Calculated properties

Stillinger-Weber (force field) run on ordered HgS₀.₂₅Se₀.₅Te₀.₂₅ [P3m1, trigonal] finished: volume = 29 Å³/atom